DFT results

At the DD-r2SCANH with spin-orbit coupling level, ordered ZnTe$_{0.75}$Se$_{0.25}$ (#215) shows an offset of the lowest direct gap above the band gap computed with DD-r²SCANH of 0.00 eV. According to DD-r2SCANH with spin-orbit coupling, CaBi2Ta2O9 (Cmc21) has an offset of the lowest direct gap above the band gap computed with DD-r²SCANH of 0.06 eV. At the DD-r2SCANH with spin-orbit coupling level, Ba$_2$HfO$_4$ (#55) shows an offset of the lowest direct gap above the band gap computed with DD-r²SCANH of 0.06 eV. According to DD-r2SCANH, K$_2$TiSi$_3$O$_9$ (#146) has an offset of the lowest direct gap above the band gap computed with DD-r²SCANH of 0.05 eV.